Computed values

formula & symmetry & case & method & remark & result \\
\hline
CaAg4P2 & R-3m & - & DFT (PBEsol) & - & volume per atom 18 Å^3/atom \\
cubic K2NaCaF6 & Fm-3m, #225 & at a pressure of 6 GPa & r2SCAN meta-GGA & - & a-axis length 8.408 Å; crystal density 2.853 g cm⁻³; nearest-neighbor distance averaged over all atoms 2.258 Å; average of the 12 shortest interatomic distances from the K site 2.973 Å \\
trigonal Hg3Cd5S5Se3 & P3m1, #156 & - & r2SCAN meta-GGA & - & crystal density 6.025 g cm⁻³; nearest-neighbor distance averaged over all atoms 2.574 Å; a-axis length 4.237 Å; c 27.68 Å; average of the 4 shortest interatomic distances from the Cd site 2.583 Å \\
orthorhombic B2S3 & Cmc21, #36 & +1% axial strain along [100] at fixed cross-section & SevenNet-0 (machine-learned potential) & - & E(ε) − E(0) 0.520 meV per atom; uniaxial stress σ (positive in tension) 1.084 GPa \\
BeAg2SnS4 & I-42m & - & HSE06 hybrid DFT & - & volume per atom 21 Å^3/atom \\
orthorhombic La2LiCuZn4 & Amm2, #38 & - & DFT (PBEsol) & - & K_0 62 GPa \\
spinel Mg2GeO4 & - & biaxial ε_∥ = +2%, (001) plane & rigid-ion Morse (force field) & - & E(ε) − E(0) 6.245 meV per atom; ⟨σ_∥⟩ (tension positive) 4.661 GPa \\
triclinic Mg4Si3GeN8 & P1, #1 & - & optB88-vdW & doubtful: it includes the strain energy of another functional's geometry & heat of formation -1.2 eV per atom \\